First-principles data

We ran HSE06 hybrid DFT on Ti_{Si}–Ga_{Si} in 4H-SiC (4H polytype, charge 0, spin 1/2, on the hexagonal site of Si and the quasi-cubic site of Si, about Cs symmetry, nucleus: C with 3 Si at 1.85 to 1.88 Å and 1 Ga at 2.02 Å, with the most spin, mean of 2 alike) (remark: probably depends on the cell's size) and found that its principal ¹³C hyperfine coupling constant of smallest magnitude is -2.93 MHz, its A(¹³C) principal value (second largest in magnitude) is -3.21 MHz, its largest-magnitude principal value of the ¹³C hyperfine tensor is 51.9 MHz and its core polarisation term of the ¹³C isotropic HFCC is -21.3 MHz.
When interstitial H in amorphous In-Si oxide (In:Si = 5:1) (155-atom sample no. 4) is calculated with r2SCAN meta-GGA (remark: a learned potential made the glass; the activation energy is too high, to judge by measurements on In-Ga-Zn oxides), the long-range diffusion barrier relative to the most stable site, q = +1 is 1.41 eV.
When H_{i}–V_{In} in CuAu-type InGaAs2 (layer-by-layer In/Ga ordering on (001) in place of the nearly random real alloy, charge q = -2, Cs-symmetric) is calculated with HSE06 at r2SCAN's lattice, the d(H–As) at the defect (64-atom host supercell, 1 k-point) is 1.512 Å.
We ran optB86b-vdW on the WSSe/WSSe bilayer (AbA BcB, bottom layer Se-W-S, top layer S-W-Se, both read upward) (at 4 GPa vertical pressure, sites listed from the bottom up, capitals for anions) (remark: not checked against measurements) and found that its out-of-plane potential difference (top minus bottom, in vacuum) is -124.2 mV, its rigid-layer shear mode frequency is 25.0 1/cm, its layer-breathing phonon frequency with the layers treated as rigid is 44.1 1/cm, its splitting between the two highest valence bands at K is 136 meV and its mean on-site electrostatic potential of the top layer with respect to that of the bottom layer is -123.1 mV.
We ran r2SCAN + transition-state theory on H interstitial in amorphous Sn-Zn-O (Sn:Zn = 1:2) (avg. over sites) (remark: a learned potential made the glass; not checked against measurements; leaves out hops that are too fast for the theory, which lowers the mean) and found that its order of magnitude (log10) of the per-second rate at which the proton moves to another O by its lowest-barrier hop at 100 °C, charge state +1 is 6.2, its order of magnitude (log10) of the per-second rate at which the proton moves to another O by its lowest-barrier hop at 250 °C, charge state +1 is 8.2 and its order of magnitude (log10) of the per-second rate at which the proton moves to another O by its lowest-barrier hop at 400 °C, charge state +1 is 9.1.
When AlHCl(ads) → AlH(ads) + Cl(ads) on RuAl(110) with mixed Al/Ru termination is calculated with harmonic transition-state theory on rev-vdW-DF2 (remark: this method missed its lab check on barriers), the decadic logarithm of the forward rate coefficient in s⁻¹ at 200 °C is 4.2, the decadic logarithm of the forward rate coefficient in s⁻¹ at 300 °C is 5.6, the decadic logarithm of the forward rate coefficient in s⁻¹ at 400 °C is 6.6 and the log10 of the reverse rate constant in s⁻¹ at 300 °C, per site at unit coverages is 11.4.
We ran HSE06 hybrid DFT on S_{N}–C_{N} in cubic BN (charge +1, spin 1/2, about Cs symmetry, nucleus: S with 4 B at 1.79 to 1.81 Å, part of the defect, 2.5 Å from the atom with the most spin) and found that its ³³S nuclear quadrupole coupling constant is -6.78 MHz, its electric field gradient asymmetry parameter is 0.09, its spin-up minus spin-down electron count in the atom's Voronoi cell is 0.088 electrons, its integrated s spin density inside the atomic PAW sphere is 0.007 electrons, its spin-up minus spin-down p occupation in the atom's PAW sphere is 0.072 electrons and its Nd↑ − Nd↓ in the atom's PAW sphere is 0.005 electrons.
We ran PBEsol on rescaled r2SCAN geometries on Cl trapped at a vacancy of Ni in Ni2Si (Pnma) (the lowest of the inequivalent Ni sites) (remark: not checked against measurements; the small cell strains the interstitial, raising its energy; includes the vacancy's move to another kind of site) and found that its log₁₀(N_vac/N_host) for a trapped Cl fraction of 0.5 at T = 100 °C is -31.8, its log₁₀(N_vac/N_host) for a trapped Cl fraction of 0.5 at T = 400 °C is -18.0 and its log₁₀(N_vac/N_host) for a trapped Cl fraction of 0.5 at T = 800 °C is -11.6.
When an Ag_{Mg} center in rock-salt MgO (spin-polarized, total moment 1 μB at charge state 0 and 0 μB at charge state -1) is calculated with r2SCAN meta-GGA (remark: this method missed its lab check), the ε(0/-) − Ev is 2.08 eV and the Ec − ε(0/-) is 3.61 eV.
We ran r2SCAN+rVV10 on rescaled r2SCAN geometries on the V_Ta–He complex in TaN (P-62m) (most favorable of the nonequivalent Ta sites, He surrounded by 6 N and 2 Ta atoms) (remark: not checked against measurements) and found that its binding energy of interstitial helium to the vacancy excluding ZPE (positive for attraction) is 4.08 eV and its zero-point-corrected vacancy binding energy E_bind of interstitial He (ZPE from r2SCAN, positive when binding is favorable) is 4.07 eV.
We ran r2SCAN+rVV10 on the reaction CH3* → CH2* + H* (decomposition of an adsorbed fragment; the group's H moves to a surface Ga atom that is two bonds from its site, and its C atom bonds to a surface Sb atom that is bonded to its site) at two bonded surface atoms (Ga-CH3 and Sb-H) on otherwise clean GaSb(110) (1.58 nm² cell) (remark: a structure isn't fully relaxed) and found that its Bader atomic charge Q(Sb) of the reacting atom in the transition-state structure is 0.10 e, its Bader atomic charge Q(C) of the reacting atom in the transition-state structure is -0.43 e and its Bader atomic charge Q(H) of the reacting atom in the transition-state structure is -0.30 e.
When the reaction Ir(C2H4)2(acac)* → Ir(C2H4)(acac)* + C2H4* on Ir(111) precovered with 5.0 C2H5 per nm² (1.61 nm² cell, acac: acetylacetonate) is calculated with rev-vdW-DF2 (remark: this method missed its lab check on clean surfaces' barriers; any barrier to entering the layer is left out; DFT didn't follow the whole path), the transition-state energy referenced to the vapor-phase reactant is 1.20 eV.
When the solute Au on the (100) surface of Cu (Fm-3m) (unreconstructed, with the step along [011], on the vicinal (9 -1 1) surface with terraces 11.4 Å wide, one Au per 7.6 Å of step) is calculated with r2SCAN+rVV10 on rescaled PBEsol geometries (remark: this method missed its lab check; the binding is too near zero to tell its sign), the step binding energy (most stable step site vs. most stable terrace site, positive if the step is favored) is 0.04 eV, the change in step line energy upon Au segregation from the terrace to the step edge is -6 meV/Å, the dilute-limit Boltzmann estimate of log10(best step site occupancy/best terrace site occupancy) at 25 °C is 0.8, the dilute-limit Boltzmann estimate of log10(best step site occupancy/best terrace site occupancy) at 200 °C is 0.5 and the dilute-limit Boltzmann estimate of log10(best step site occupancy/best terrace site occupancy) at 400 °C is 0.3.
We ran rev-vdW-DF2 on the elementary step *SiH2Cl2 → *SiHCl2 + *H on Si-terminated C54-TiSi2(111) in the presence of 1.7 preadsorbed C6H6 per nm² (simulation cell of 1.82 nm² in the surface plane) (remark: not checked against measurements; it may split as it lands) and found that its surface reaction energy ΔE, each adsorbate in its own cell is -0.51 eV.
We ran HSE06 on r2SCAN geometries on the recoil ejection of O from the surface of bare anatase TiO2(001) (O atom 0.01 Å below the topmost atom, with 2 O-Ti bonds to the surface, recoil along the outward surface normal, 1.28 nm² cell, 0 K) (remark: not checked against measurements) and found that its neutral O removal energy at frozen geometry is 8.13 eV.
When an O vacancy with added H near the interface of Al2O3 on Ge(001) (0.4 Å into the amorphous Al2O3 from interface 1, the upper (001) face of Ge against Al2O3) is calculated with HISS (remark: one site in one model; includes a wider rearrangement of the stack; the carrier is trapped on other atoms nearby; its rebonding leaves an atom further out short of a bond; not checked against measurements), the binding energy of H relative to a free H atom (positive if bound), charge state -1 before and after binding is 3.92 eV.